First-principles data

Calculations on beta-La2WO6 in P212121 with DFT-r2SCAN yield a largest coupling of a longitudinal thickness vibration of 0.1 %, a largest longitudinal piezoelectric strain coefficient of 2.2 pC/N, a largest longitudinal piezoelectric stress coefficient of 0.21 C/m², a largest transverse coefficient e31,f of a clamped film of 0.60 C/m², a largest longitudinal piezoelectric voltage coefficient of 7.0 mV m/N and a largest harvesting figure e31,f²/ε of 1.1 GPa. Calculations on KAs in P2_12_12_1 with DFT-r2SCAN yield a magnetic moment of 0.0 μB/atom. Calculations on MnCo2Al4 in P4/mmm with r²SCAN+DMFT at 600 K with a fixed double counting, paramagnetic, with an assumed rate for phonons yield a resistivity at 600 K by DMFT of 117 μΩ cm. Calculations on Cd3Te2S in Cc with r²SCAN with independent particles and HSE06's gap yield a spread of the onset of absorption between polarisations of 0.14 eV, an electronic permittivity by independent particles of 6.63, a limiting solar efficiency of a film 500 nm thick of 26.7 % and an absorption coefficient at 589 nm of 4.10 per μm. With G0W0@r²SCAN, with spin-orbit coupling where it matters, averaged at 300 K, over all directions, we obtain for Ba3Sc4O9 in R-3 (start: r²SCAN, carriers: holes) a mean hole mass by G0W0 of 1.79 mₑ. With DFT-HSE06, we obtain for YInS3 in P2_1/m a calculated band gap of 3.0 eV. With isotropic Eliashberg theory in r²SCAN, we obtain for Hf2Zr2N3 in C2/m a superconducting temperature by isotropic Eliashberg theory of 2.0 K. Calculations on Na2MnO3 in C2/m with Boltzmann equation in r²SCAN+U (remark: without scattering by spins) yield a ratio of the best direction's lattice thermal conductivity to the worst's at 300 K by the Boltzmann equation in r2SCAN+U of 1.87, a lattice thermal conductivity in its worst direction at 300 K by the Boltzmann equation in r2SCAN+U of 6.82 W/(m K) and a mean lattice thermal conductivity in r2SCAN+U at 300 K of 9.79 W/(m K). With DFT-r2SCAN, we obtain for LiCa2Ga3 in Cm a formation energy of -0.5 eV/atom. Calculations on SrIn12O19 in P6_3/mmc with r²SCAN+rVV10 yield a volume of 14 Å³/atom. Calculations on the (01-15) surface of Ho4S3 in R-3m with DFT-r2SCAN yield a surface energy of 0.9 J/m2. Calculations on CuSn2Te3 in R3m (NM calculation) with r²SCAN+rVV10 yield a formation energy of -0.2 eV/atom. As measured, SnWO4 (β, P213) has a band gap of 2.7 eV (approximate). Calculations on SnWO4 in Pnna with evGW0 from r²SCAN yield a least direct gap by evGW0 of 2.83 eV. Calculations on Ru8Os in I4/mmm with r²SCAN+DMFT at 600 K with a fixed double counting yield a resistivity's change with a tenth of the assumed scattering rate of 86 %. Calculations on the (130) surface of CaSbO2Cl in Cmcm with r²SCAN+rVV10 yield a surface energy of 0.6 J/m2. With Boltzmann equation in r²SCAN+rVV10, we obtain for Sn3Se4 in Pbam (temperature: 300) (remark: without scattering by electrons) a mean lattice thermal conductivity in r2SCAN at 300 K of 1.1 W/(m K), a lattice thermal conductivity in its worst direction at 300 K by the Boltzmann equation in r2SCAN of 0.72 W/(m K) and a ratio of the best direction's lattice thermal conductivity to the worst's at 300 K by the Boltzmann equation in r2SCAN of 2.48. With DFT-r2SCAN, we obtain for Nb3AlB8 in P6/mmm a volume of 9 Å³/atom. With r²SCAN+rVV10, we obtain for GeSi2Te6 in C2/c a formation energy of 0.0 eV/atom. With a photodiode's simulation (drift-diffusion, with HSE06's gap and AMSET on r²SCAN's bands), we obtain for PtGeSe in Pca2_1 a photodiode bandwidth of 47.32 GHz, a bandwidth-efficiency product of 47.32 GHz, a saturation current density of 5582.9 A/cm² and a quantum efficiency at 530 nm of 100 %. With DFT-r2SCAN, we obtain for Zr5CrSb2 in I4/mcm a shear modulus of 56 GPa and a Young's modulus of 144 GPa. Calculations on ScMn4Ga4Al4 in I4/mmm with DFT-r2SCAN yield a formation energy of -0.3 eV/atom. With AMSET without the carriers' screening of phonons (r²SCAN's bands fitted to HSE06's, with spin-orbit coupling), we obtain for NaSbI4 in P2/c (temperature: 600, bands: hse06, carriers: holes, doping: 19) a mobility of holes at 600 K by AMSET of 1 cm²/(V s), a mobility of holes at 600 K by AMSET along the second-best axis of 1 cm²/(V s), a share of polar phonons in the pure crystal's scattering of holes at 600 K of 94 %, a rate at which polar phonons scatter holes in the pure crystal at 600 K of 740.2 per ps, a mobility with 10¹⁹ holes per cm³ at 600 K by AMSET of 1 cm²/(V s) and a conductivity with 10¹⁹ holes per cm³ at 600 K by AMSET of 2 S/cm. Calculations on SiTe in R3m with r²SCAN+D4 yield a volume of 26 Å³/atom. Calculations on Sb5Se8 in F-43m with Meep, on r²SCAN+rVV10 yield a wire-grid extinction ratio at 193 nm of 11.2 dB and a wire-grid transmittance at 193 nm of 27 %. Calculations on HfNb2C2 in R-3m with DFT-r2SCAN yield a shear modulus of 141 GPa and a Young's modulus of 353 GPa. With r²SCAN+rVV10, we obtain for zinc-blende AlP in F-43m a lattice thermal conductivity in its best direction at 300 K by the Boltzmann equation in r2SCAN of 105.92 W/(m K). With r²SCAN, from the optical spectrum, we obtain for Sc3Se3S in I4_132 a plasma energy of the free electrons of 2.74 eV. With DFT-r2SCAN, we obtain for NdRhCu (210) in Pnma a work function of 3.5 eV. Calculations on Mg2Ga2S5 in P-3m1 with DD-r²SCANH with spin-orbit coupling yield an excess of the least direct gap over the band gap by DD-r2SCANH of 0.00 eV. Calculations on HfAs in Fm-3m with DFT-r2SCAN yield a magnetic moment of 0.0 μB/atom. Calculations on rhombohedral Al4C3 in R-3m with phonons at Γ and the response to a field (r²SCAN+rVV10) yield a static permittivity, as AMSET was given it of 15.8 and a polar phonon's effective energy of 84 meV. With DFT-r2SCAN, we obtain for GaAlN2 in Pmc2_1 a density of 4.76 g/cm³, an energy above competing phases of 3 meV/atom and a cohesive energy of 5.14 eV/atom.